DFT results

pristine (001) facet of m-HfO2, surface Hf atom (bonded to 5 O, and to Cl of the adsorbate; 0.7 Å below the adsorbate-free surface's top heavy atom) beside reacted TaCl5 (split into Cl4Ta (on Hf and O) and Cl (on Hf)), adsorbate coverage of 0.95 per nm² / HSE06 ΔSCF on r2SCAN+rVV10 geometries (remark: its lab check passed, but had no case like this; the surface is metastable, as it has a lower form; its calibration, in a metal, may not carry over; other products may be lower; less sure for a transition metal in a compound) / binding energy E_b of the hafnium 4f7/2 level with respect to the vacuum level of the surface without adsorbates (calibrated to one measured line): 22.32 eV